crystal  symmetry  system  method  remark  result  lab value
In3GaP4  Pmmm  -  LAK  -  density of states within about 0.2 eV of the Fermi level 0.333 states/eV per atom  -
Mg₂CuGe  F4̄3m  -  PBE+D3  -  density of states within about 0.2 eV of the Fermi level 0.430 states/eV per atom; mean Fermi velocity 9.123 10⁵ m/s  -
Pr₃InN  Pm3̄m  (001) in-plane biaxial strain of -1.6%  DFT (PBEsol)  -  density of states within about 0.2 eV of the Fermi level 4.694 states/eV per atom; spin polarisation near the Fermi level 86.88 %; largest spin moment on one atom 1.978 μB; energy relative to the unstrained cell 4.261 meV/atom; mean in-plane stress, positive in tension -2.493 GPa  -
InBNAs  R3m  -  DFT (LDA)  -  density of states within about 0.2 eV of the Fermi level 0.032 states/eV per atom  -
BaCd₂Sb₂  P3̄m1  -  DFT (PBEsol)  -  density of states within about 0.2 eV of the Fermi level 0.040 states/eV per atom; shear modulus (Hill average) 16.20 GPa; Young's modulus (Hill average) 43.03 GPa; elastic constant C11 78.74 GPa; elastic constant C12 26.97 GPa; elastic constant C13 25.37 GPa  -
InAs  Pmmn  -  DFT (PBE)  -  density of states within about 0.2 eV of the Fermi level 0.359 states/eV per atom; energy relative to the zinc blende structure 263.8 meV/atom  -
WTe₂  -  2D form, cell parameters taken from SnTe₂  PW91  doubtful: the average over energy may be far from the value at the Fermi level itself, and can even change the other way  density of states within about 0.2 eV of the Fermi level 1.009 states/eV per atom  -
Ga₃SbS₄  I4/mmm  -  DFT (PBE)  -  density of states within about 0.2 eV of the Fermi level 0.478 states/eV per atom  -
PdAu  R3̄m  (101̄0) in-plane biaxial strain of +3.6%  TPSS  -  density of states within about 0.2 eV of the Fermi level 0.623 states/eV per atom; mean Fermi velocity 5.297 10⁵ m/s  -
fcc Rh  -  -  DFT (PBEsol)  -  density of states within about 0.2 eV of the Fermi level 1.286 states/eV per atom; mean Fermi velocity 6.146 10⁵ m/s; shear modulus (Hill average) 170.6 GPa; Young's modulus (Hill average) 428.1 GPa; elastic constant C11 461.2 GPa; elastic constant C12 205.9 GPa  shear modulus = 153 GPa, Young's modulus = 386 GPa (293 K, 99% purity), C11 = 413 GPa (single crystal), C12 = 194 GPa (fcc, 300 K)
ordered NbW₀.₅Mo₀.₅  Pmm2  under 16 GPa pressure  RPBE  -  density of states within about 0.2 eV of the Fermi level 0.556 states/eV per atom  -
CuIn₂Sn₂  C2/c  -  LDA (VWN)  doubtful: the k-mesh, or the interpolation on it, may be too coarse  density of states within about 0.2 eV of the Fermi level 0.349 states/eV per atom  -
Nb4Ga3Al  Pmmm  -  RPBE  -  density of states within about 0.2 eV of the Fermi level 0.523 states/eV per atom  -
Nb  Fm3̄m  -  DFT (PBE)  -  density of states within about 0.2 eV of the Fermi level 1.527 states/eV per atom; mean Fermi velocity 4.876 10⁵ m/s  -
AuBiO₂  P4mm  -  DFT (r2SCAN)  doubtful  density of states within about 0.2 eV of the Fermi level 0.053 states/eV per atom  -
TaNbAsP  Imm2  -  DFT (PBE)  doubtful: the k-mesh, or the interpolation on it, may be too coarse  density of states within about 0.2 eV of the Fermi level 0.160 states/eV per atom; mean Fermi velocity 3.280 10⁵ m/s  -
Mn₄N  P4̄3m  -  DFT (PBE)  -  density of states within about 0.2 eV of the Fermi level 1.225 states/eV per atom  -
PdNi₂  Immm  (010) in-plane biaxial strain of +2%  DFT (PBE)  -  density of states within about 0.2 eV of the Fermi level 1.592 states/eV per atom; spin polarisation near the Fermi level -81.02 %; largest spin moment on one atom 0.749 μB  -
TiPtNi₂Si₄  Pm  under 10 GPa pressure  WC  doubtful: the average over energy may be far from the value at the Fermi level itself, and can even change the other way  density of states within about 0.2 eV of the Fermi level 0.534 states/eV per atom  -
NbMoTe₄  -  2D form, biaxial strain ε∥ = +0.5%  DFT (r2SCAN)  -  density of states within about 0.2 eV of the Fermi level 0.331 states/eV per atom  -
AuInSn₂  P4mm  -  DFT (PBEsol)  doubtful: the k-mesh, or the interpolation on it, may be too coarse  density of states within about 0.2 eV of the Fermi level 0.463 states/eV per atom; mean Fermi velocity 8.027 10⁵ m/s  -
In₆GeS  P6̄m2  -  SCAN  -  density of states within about 0.2 eV of the Fermi level 0.402 states/eV per atom  -
CoAgCu₂  R3̄m  -  DFT (PBEsol)  -  density of states within about 0.2 eV of the Fermi level 0.710 states/eV per atom; mean Fermi velocity 4.151 10⁵ m/s; spin polarisation near the Fermi level -55.28 %; largest spin moment on one atom 1.601 μB; Drude plasma energy (mean over directions) 6.498 eV; Drude plasma energy (in the basal plane) 6.601 eV  -
CuSe  F4̄3m  -  WC  -  density of states within about 0.2 eV of the Fermi level 0.783 states/eV per atom; mean Fermi velocity 5.435 10⁵ m/s  -
CaLaMn₂O₆  Fm3̄m  -  DFT (PBEsol)  -  density of states within about 0.2 eV of the Fermi level 0.186 states/eV per atom; largest spin moment on one atom 3.045 μB  La0.5Ca0.5MnO3 (alloy, Pnma): ordered moment = 4.16 μB (for Mn, 9 K, kinetically arrested ferromagnetic phase, field-cooled in 7 T, neutron diffraction)
ordered Ta₀.₅Nb₀.₅Co₃  P4/mmm  -1% [100] uniaxial strain  DFT (PBEsol)  -  density of states within about 0.2 eV of the Fermi level 0.986 states/eV per atom; energy relative to the unstrained cell 1.116 meV/atom; uniaxial stress, positive in tension -2.868 GPa  -
NbSSe  R3m  -  LDA (VWN)  -  density of states within about 0.2 eV of the Fermi level 0.892 states/eV per atom; mean Fermi velocity 2.314 10⁵ m/s  -
ordered ReSe₁.₅Te₀.₅  P3m1  cell parameters taken from W₂Se₃Te  DFT (LDA)  -  density of states within about 0.2 eV of the Fermi level 0.867 states/eV per atom; largest spin moment on one atom 0.000 μB  -
Fe₅Ni  C2/m  +1.2% [010] uniaxial strain  DFT (PBEsol)  -  density of states within about 0.2 eV of the Fermi level 1.056 states/eV per atom; spin polarisation near the Fermi level -33.63 %; largest spin moment on one atom 2.484 μB; energy relative to the unstrained cell 0.222 meV/atom; uniaxial stress, positive in tension 0.814 GPa  -
TaNb2C3  P-3m1  -  DFT (PBE)  -  density of states within about 0.2 eV of the Fermi level 0.343 states/eV per atom  -
LiErSe2  R-3m  +2.4% biaxial strain in the (0001) plane, other dimensions held  DFT (PBE)  doubtful  density of states within about 0.2 eV of the Fermi level 0.784 states/eV per atom; spin polarisation near the Fermi level -66.49 %  -
A15 Mo₃Ga  -  -0.75% [001] uniaxial strain  DFT (PBE)  -  density of states within about 0.2 eV of the Fermi level 0.457 states/eV per atom; energy relative to the unstrained cell 1.093 meV/atom; uniaxial stress, positive in tension -2.830 GPa  -